Computed values

Compound; Symmetry; Case; Method; Remark; Result
GaAlSe₂; I4/mcm; (001) biaxial strain, ε_∥ = +1.5%, ε_⊥ = 0; PET-MAD-S 1.6 (machine-learned potential); -; "E_strain 2.130 meV per atom; average in-plane stress (tensile positive) 0.913 GPa"
HfTa; Pm3̄m; -1.5% equibiaxial strain in (001); DFT (LDA); doubtful; E_strain 3.437 meV per atom
C₄H₅N₃O₅; P1̄; -0.75% equibiaxial strain in (001); r2SCAN+D3(BJ); -; "E_strain 0.135 meV per atom; average in-plane stress (tensile positive) -0.350 GPa"
In2Ga3P4As; Cm; +2% uniaxial strain along [100]; DFT-r2SCAN; -; "E_strain 3.638 meV per atom; uniaxial stress (+ tensile, − compressive) 2.610 GPa"
TlHBr2; I4/mcm; +3% shear strain between [110] and [001]; PET-OMat-S (machine-learned potential); -; "E_strain 0.400 meV per atom; tangential stress 0.141 GPa"
Ba₄Hf₃O₁₀; I4/mmm; -1% axial strain in the [001] direction; PET-OMAD-S (machine-learned potential); -; "E_strain 1.051 meV per atom; uniaxial stress (+ tensile, − compressive) -2.246 GPa"
Au₃AgIn₃Sb₂; I4̄m2; -2% equibiaxial strain in (110); PET-OMAD-S (machine-learned potential); -; "E_strain 3.205 meV per atom; average in-plane stress (tensile positive) -1.114 GPa"
V₄CuNi₃; Fmm2; +1.5% equibiaxial strain in (001); PET-OMAD-S (machine-learned potential); -; "E_strain 5.625 meV per atom; average in-plane stress (tensile positive) 5.139 GPa"
Hf₂MnCo₃; R3̄m; -1.5% equibiaxial strain in (0001); PET-OMat-S (machine-learned potential); -; "E_strain 5.853 meV per atom; average in-plane stress (tensile positive) -4.731 GPa"
KTlO; C2/m; uniaxial [010] strain of -3.6%, laterally clamped; PET-OMat-S (machine-learned potential); -; "E_strain 5.097 meV per atom; uniaxial stress (+ tensile, − compressive) -1.886 GPa"
TiSn₃SSe₇; P3m1; (0001) biaxial strain, ε_∥ = +1.5%, ε_⊥ = 0; rVV10; -; "E_strain 4.430 meV per atom; average in-plane stress (tensile positive) 1.789 GPa"
TiSn₂S₂Te₂Se₂; C2/m; -1% equibiaxial strain in (100); r2SCAN+D3(BJ); -; "E_strain 0.933 meV per atom; average in-plane stress (tensile positive) -0.501 GPa"